Simulation summary

tetragonal intermetallic Ti2Nb3Ru5 in P4/mmm, [001], [110] shear strain component = +1.5% by PBEsol -> calculated band gap 0.0 eV
tetragonal SrMg2InGe (strontium magnesium indium germanide) in I4mm by r2SCAN -> volume 25 Å³ per atom
cubic perovskite sodium niobate, at p = 2 GPa by WC (remark: without LO-TO splitting) -> highest zone-center phonon frequency 548 cm⁻¹
rhombohedral Sn3Cd4S3Se4 in R3m, in the unit cell of Sn3Ge4S3Se4 by vdW-DF-cx -> density of states within about 0.4 eV of the Fermi level 0.090 states/eV per atom
orthorhombic intermetallic Cu4Al3 in Immm by PBEsol -> volume 13 Å³ per atom
monoclinic TiZrVTe6 (titanium zirconium vanadium telluride) in Cm, under biaxial strain of +1.6% in the (001) plane by MS-PBEl -> density of states within about 0.2 eV of the Fermi level 0.299 states/eV per atom, spin polarisation near the Fermi level 27.34 %, largest spin moment on one atom 1.754 μB
orthorhombic intermetallic Ti3Sn in Cmcm by HSE06 (remark: doubtful: it includes the strain energy of another functional's geometry) -> formation energy -0.3 eV per atom
SrSnO3 in Imma, at 10 GPa by HSE06 -> calculated band gap 4.2 eV [experimental value: SrSnO3 (Pnma) at ambient pressure: band gap 4.16 eV]
pyrochlore Y2V2O7, under biaxial strain of +2.25% in the (111) plane by PBEsol -> density of states within about 0.4 eV of the Fermi level 0.473 states/eV per atom, spin polarisation near the Fermi level 98.14 %, largest spin moment on one atom 0.892 μB, energy relative to the unstrained cell 10.86 meV/atom, mean in-plane stress, positive in tension 6.940 GPa
triclinic C22H15Cl2O6P in P1 by PBEsol+D3(BJ) -> calculated band gap 3.3 eV
monoclinic PbSn4O9 (lead tin oxide) in C2 by HSE12s -> lowest optical phonon at the zone centre (negative if imaginary) 34.10 cm⁻¹
tetragonal Pb4SnS3Se2 in I4/mmm by LAK -> hole mass (harmonic mean over directions) 0.188 m_e
rhombohedral HfSTe in R-3m, at p = 4 GPa by r2SCAN+rVV10 -> density of states within about 0.2 eV of the Fermi level 0.198 states/eV per atom
SrNi2SiGe in I4mm by HSE06 -> volume 17 Å³ per atom
rhombohedral CoSnO3 (cobalt metastannate) in R-3 by PBEsol -> volume 11 Å³ per atom
NpAlGa in P3m1 by HSE06 (remark: doubtful: it includes the strain energy of another functional's geometry) -> energy relative to the P6/mmm order with 20% unlike pairs -2.659 meV/atom
orthorhombic CrAs2 (chromium diarsenide) in Pnnm, udud magnetic order by LDA -> calculated band gap 0.0 eV
rhombohedral CrMo2C2 (chromium molybdenum carbide) in R-3m by PBEsol -> elastic constant C13 240.2 GPa, elastic constant C33 424.8 GPa, elastic constant C44 110.5 GPa, largest spin moment on one atom 1.149 μB, Poisson's ratio (Hill average) 0.330, longitudinal speed of sound in a polycrystal 7.195 km/s
tetragonal GeCO4 in I-4 by RPA@r2SCAN -> formation energy -1.4 eV per atom
tetragonal Cs2InH5 (cesium indium hydride) in P4/mmm by HSE06 -> calculated smallest direct gap 2.905 eV, hole mass (harmonic mean over directions) 0.790 m_e
hexagonal intermetallic LuNi5 in P6/mmm by SCAN (remark: doubtful: it includes the strain energy of another functional's geometry) -> formation energy -0.3 eV per atom
SnSi4 in Imm2 by PBEsol -> shear modulus (Hill average) 49.17 GPa, Young's modulus (Hill average) 121.9 GPa, Poisson's ratio (Hill average) 0.240, Vickers hardness (empirical estimate) 7.424 GPa, longitudinal speed of sound in a polycrystal 6.493 km/s, transverse speed of sound in a polycrystal 3.799 km/s
orthorhombic intermetallic Pd6CoAl2 in Fmmm, under biaxial strain of +1% in the (001) plane by r2SCAN (remark: doubtful: the cells may be in different spin or electronic states, so their differences needn't come from the stated change) -> net magnetic moment 0.3 μB per atom
monoclinic intermetallic NiAgIn2 in P21/m by r2SCAN -> density of states within about 0.2 eV of the Fermi level 0.429 states/eV per atom
rhombohedral intermetallic Rh3PtCu in R3m, at p = 2.5 GPa by CHGNet 0.3.0 (machine-learned potential) -> volume 14 Å³ per atom
rhombohedral intermetallic Na2K2ZnBi2 in R-3m by HSE06 -> mean electron effective mass 0.16 electron masses
monoclinic intermetallic Fe5Ni2 in C2/m by TM -> net magnetic moment 2.0 μB per atom
trigonal Hf2NbSe2Te4 in P3m1, under biaxial strain of +1.5% in the (0001) plane by LDA+SOC -> density of states within about 0.2 eV of the Fermi level 0.442 states/eV per atom
triclinic C5H5NS3 in P-1 by rVV10 -> lowest optical phonon at the zone centre (negative if imaginary) 39.64 cm⁻¹
monoclinic Ta2MoGe2Si4 in C2, at p = 9 GPa by mBEEF -> density of states within about 0.2 eV of the Fermi level 0.307 states/eV per atom
orthorhombic Ti2VMoSe8 (titanium vanadium molybdenum selenide) in Pmm2 by BEEF-vdW (remark: doubtful: it includes the strain energy of another functional's geometry) -> formation energy -0.8 eV per atom
CTe2 in Pa-3 by rev-vdW-DF2 -> density of states within about 0.4 eV of the Fermi level 0.520 states/eV per atom